{"compound": "YbTaO4", "space_group": "P2/c", "method": "r²SCAN", "n(O 2p) per atom summed over filled states": 4.9, "occupied O 2p band center relative to the valence band maximum [eV]": -2.55}
{"compound": "Cu2CdTe3O8Cl2", "space_group": "No. 13", "method": "r²SCAN+U+rVV10", "n(Cu 3d) per atom summed over filled states": 9.2, "occupied Cu 3d band center relative to the valence band maximum [eV]": -3.24, "n(Cd 4d) per atom summed over filled states": 10, "occupied Cd 4d band center relative to the valence band maximum [eV]": -6.71, "n(Te 5s) per atom summed over filled states": 1.4, "occupied Te 5s band center relative to the valence band maximum [eV]": -8.37}
{"compound": "GeNb2Se4", "space_group": "P21/c", "method": "r²SCAN+rVV10", "n(Ge 4s) per atom summed over filled states": 1.4, "occupied Ge 4s band center relative to the valence band maximum [eV]": -9.40, "n(Ge 4p) per atom summed over filled states": 2.5, "n(Nb 4d) per atom summed over filled states": 4.2, "occupied Nb 4d band center relative to the valence band maximum [eV]": -3.22, "n(Se 4p) per atom summed over filled states": 4.3}
{"compound": "Ca3TaNb2N6", "space_group": "C2/m", "method": "r²SCAN", "n(Ta 5d) per atom summed over filled states": 2.9, "occupied Ta 5d band centre relative to EF [eV]": -4.91, "n(Nb 4d) per atom summed over filled states": 3.2, "occupied Nb 4d band centre relative to EF [eV]": -4.31, "n(N 2p) per atom summed over filled states": 4.3, "occupied N 2p band centre relative to EF [eV]": -4.48}
{"compound": "stillwellite-type PrGeBO5", "space_group": "No. 144", "method": "r²SCAN", "n(B 2p) per atom summed over filled states": 1.0, "occupied B 2p band center relative to the valence band maximum [eV]": -5.58, "n(O 2p) per atom summed over filled states": 4.9, "occupied O 2p band center relative to the valence band maximum [eV]": -2.62}
{"compound": "VAgZn2", "space_group": "No. 123", "method": "r²SCAN", "n(V 3d) per atom summed over filled states": 4.2, "occupied V 3d band centre relative to EF [eV]": -1.55, "n(Ag 4d) per atom summed over filled states": 9.9, "occupied Ag 4d band centre relative to EF [eV]": -5.34, "n(Zn 3d) per atom summed over filled states": 10, "occupied Zn 3d band centre relative to EF [eV]": -7.59}
{"compound": "Ag3PuF8", "space_group": "No. 12", "method": "r²SCAN+U", "n(F 2p) per atom summed over filled states": 5.6, "occupied F 2p band centre relative to EF [eV]": -3.90}
{"compound": "Mn2NbAl", "space_group": "P4/mmm", "method": "r²SCAN", "n(Mn 3d) per atom summed over filled states": 5.7, "occupied Mn 3d band centre relative to EF [eV]": -2.53, "n(Nb 4d) per atom summed over filled states": 4.4, "occupied Nb 4d band centre relative to EF [eV]": -2.49, "n(Al 3p) per atom summed over filled states": 2.6, "occupied Al 3p band centre relative to EF [eV]": -3.13}